* hafnium titanium zirconium oxide (HfTiZr$_{2}$O$_{8}$) (space group P$\bar{4}$2m), -1% uniaxial deformation along [001]: PBEsol cell volume per atom 10.6 A^3/atom